{"formula": "bare Cu(111)", "case": "ordered monolayer of the alkyne C10H18 (R-C≡CH → RCC* + ½ H2, R = octyl), 3.64 molecules per nm², 1 per cell", "xc": "BEEF-vdW on rev-vdW-DF2 geometries", "remark": "this kind of calculation missed its lab check; such changes were mostly too negative", "change in work function on coating [eV]": -1.63}
{"formula": "bare monoclinic HfO2(-111) substrate", "case": "ordered monolayer of the thiol C7H8S (R-SH → RS* + H*, R = benzyl, H* on a surface anion), surface density 2.29 molecules per nm², 1 in each cell", "xc": "r2SCAN+rVV10 on rev-vdW-DF2 geometries", "remark": "this kind of calculation missed its lab check; such changes were mostly too negative", "change in work function on coating (the step in the vacuum level, with no band bending) [eV]": -0.55}
{"formula": "bare anatase TiO2(101)", "case": "ordered monolayer of the alcohol C18H38O (R-OH → RO* + H*, R = octadecyl, H* on a surface anion), 5.17 molecules per nm², 2 per cell", "xc": "BEEF-vdW on rev-vdW-DF2 geometries", "remark": "this kind of calculation missed its lab check; such changes were mostly too negative; protons moved, so the layer isn't quite the equation's product", "change in work function on coating (the step in the vacuum level, with no band bending) [eV]": -1.70}
{"formula": "clean ruthenium (0001) surface", "case": "ordered monolayer of the thiol C10H5F17S (R-SH → RS* + ½ H2, R = 1H,1H,2H,2H-perfluorodecyl), surface density 3.17 molecules per nm², 2 in each cell", "xc": "r2SCAN+rVV10 on rev-vdW-DF2 geometries", "remark": "this kind of calculation missed its lab check; such changes were mostly too negative", "change in work function on coating [eV]": -0.39}
{"formula": "bare (0001) surface of α-Al2O3", "case": "ordered monolayer of the sulfonic acid C12H26O3S (R-SO3H → RSO3* + H*, R = dodecyl, H* on a surface anion), surface density 3.41 molecules per nm², 2 in each cell", "xc": "r2SCAN+rVV10 on rev-vdW-DF2 geometries", "remark": "this kind of calculation missed its lab check; such changes were mostly too negative", "change in work function on coating (the step in the vacuum level, with no band bending) [eV]": -0.06}
{"formula": "clean tungsten (110) surface", "case": "ordered monolayer of the thiol C8H18S (R-SH → RS* + ½ H2, R = octyl), surface density 3.54 molecules per nm², 1 in each cell", "xc": "r2SCAN+rVV10 on rev-vdW-DF2 geometries", "remark": "this kind of calculation missed its lab check; such changes were mostly too negative", "change in work function on coating [eV]": -2.26}
{"formula": "unfunctionalized Cu2O(111)", "case": "ordered monolayer of the thiol C6H5F9S (R-SH → RS* + H*, R = 1H,1H,2H,2H-perfluorohexyl, H* on a surface anion), surface density 3.23 molecules per nm², 1 in each cell", "xc": "rev-vdW-DF2", "remark": "this kind of calculation missed its lab check; such changes were mostly too negative; a non-stoichiometric surface may be more stable; includes a rearrangement of the surface", "change in work function on coating (the step in the vacuum level, with no band bending) [eV]": -0.63}
{"formula": "clean gold (111) surface", "case": "ordered monolayer of the phosphonic acid C18H39O3P (R-PO(OH)2 → RPO3H* + ½ H2, R = octadecyl), surface density 3.43 molecules per nm², 1 in each cell", "xc": "rev-vdW-DF2", "remark": "this kind of calculation missed its lab check; such changes were mostly too negative; without the herringbone reconstruction", "change in work function on coating [eV]": -0.82}
{"formula": "clean molybdenum (110) surface", "case": "ordered monolayer of the phosphonic acid C4H11O3P (R-PO(OH)2 → RPO3* + H2, R = butyl), surface density 4.09 molecules per nm², 2 in each cell", "xc": "rev-vdW-DF2", "remark": "this kind of calculation missed its lab check; such changes were mostly too negative", "change in work function on coating [eV]": -1.43}
{"formula": "unfunctionalized TiN(100)", "case": "ordered monolayer of the amine C18H39N (R-NH2 → RNH2*, R = octadecyl), surface density 3.74 molecules per nm², 1 in each cell", "xc": "rev-vdW-DF2", "remark": "this kind of calculation missed its lab check; such changes were mostly too negative", "change in work function on coating [eV]": -1.53}
{"formula": "clean cobalt (0001) surface", "case": "ordered monolayer of the phosphonic acid C11H25O4P (R-PO(OH)2 → RPO3H* + ½ H2, R = 11-hydroxyundecyl), surface density 4.76 molecules per nm², 1 in each cell", "xc": "optB88-vdW on rev-vdW-DF2 geometries", "remark": "this kind of calculation missed its lab check; such changes were mostly too negative; noisy by about 0.05 eV", "change in work function on coating [eV]": -1.22}
{"formula": "bare monoclinic ZrO2(-111) substrate", "case": "ordered monolayer of the thiol C8H18S (R-SH → RS* + H*, R = octyl, H* on a surface anion), surface density 4.51 molecules per nm², 2 in each cell", "xc": "BEEF-vdW on rev-vdW-DF2 geometries", "remark": "this kind of calculation missed its lab check; such changes were mostly too negative; protons moved, so the layer isn't quite the equation's product", "change in work function on coating (the step in the vacuum level, with no band bending) [eV]": -0.50}